Computed values

At the RPBE at r2SCAN's lattice level, interstitial Si in beta-N4Si3 (space group P63/m) (charge state +1, S6 symmetry) shows an average Si–N bond length over 6 bonds to the defect Si of 2.531 angstrom.

At the r2SCAN+rVV10 level, bis(cyclopentadienyl)dihydridomolybdenum adsorbed on a full inhibitor layer of aniline (bound by aniline + OH* → C6H6N* + H2O; 4.5 per nm²) on non-crystalline Al2O3 with 7.2 surface OH groups per square nanometer (1.11 nm² of surface per supercell) (remark: one patch of a glass that a learned potential made; the slab has a lower form) shows a closest-contact distance r_min from adsorbate H to inhibitor H of 2.06 angstrom, a height of the precursor Mo atom above the topmost heavy atom of the undisturbed layer of 3.3 angstrom and a Bader charge of the adsorbate of 0.00 e.

At the r2SCAN level, Si (space group Fd-3m) (relaxed [100] tensile loading at a fixed hydrostatic pressure of −2 GPa, stress and strain measured from equilibrium at that pressure) shows a true stress σ at a tensile strain of 1% of 1.34 GPa, a true stress σ at a tensile strain of 2.5% of 3.40 GPa, a true stress σ at a tensile strain of 5% of 6.89 GPa, a true stress σ at a tensile strain of 7.5% of 10.4 GPa, a true stress σ at a tensile strain of 10% of 13.8 GPa and a true stress σ at a tensile strain of 12.5% of 17.2 GPa.

At the optB86b-vdW on r2SCAN geometries level, Ti diffusion by exchange with a vacancy in Mo (space group Im-3m) (substitutional on the Mo site, paired with V_Mo) (remark: the same calculation in r2SCAN missed its lab check on differences between solutes) shows an E_a for diffusion, equilibrium c_v of 4.23 eV and a Q at fixed vacancy concentration of 1.34 eV.

At the HSE06 ΔSCF on r2SCAN geometries level, a Ga-site vacancy in GaP (charge -3, atom: Ga with 4 P at 2.31 to 2.39 Å, 3.8 Å from the defect) (remark: such values missed their lab check, which had only other elements) shows an E_B(Ga 2p) − E_B(Ga 2p, perfect crystal) of -1.03 eV.

At the LDA level, Ga-Gd co-doped wurtzite AlN with 8.33% Ga and 8.33% Gd on the cation sites (σ = 0, monodomain, single SQS configuration, Al40Ga4Gd4N48) (remark: not checked against measurements) shows a piezoelectric modulus e33 of 1.62 C/m2, a piezoelectric modulus e31 of -0.62 C/m2, a piezoelectric modulus e15 of -0.41 C/m2 and an effective e31 of a clamped film of -1.20 C/m2.

According to RPBE//rev-vdW-DF2, an adlayer of atomic N on Ni-terminated δ-Ni2Si(100) (axes b < a < c) (slab area 1.05 × 10⁻¹⁴ cm² per cell) (remark: not checked against measurements) has an E_f per adsorbate at 1.0 nm⁻² (average, referenced to N2(g)) of 0.56 eV and an E_f per adsorbate at 3.8 nm⁻² (average, referenced to N2(g)) of 0.68 eV.

At the r2SCAN + Landauer transport level, Ta at the (20-21)[1-210] symmetric tilt grain boundary in hcp Ru (substituting for Ru, 1.39 solute atoms per nm²) (remark: this method missed its lab check on pure metals' clean boundaries; may not be converged) shows a solute contribution to the specific grain boundary resistance of 0.077 fΩ m², a RA product of 0.543 fΩ m², a mean electron reflectivity of 44.9 % and a ballistic Landauer conductance per unit area of 0.8269 ×10¹⁵ S/m².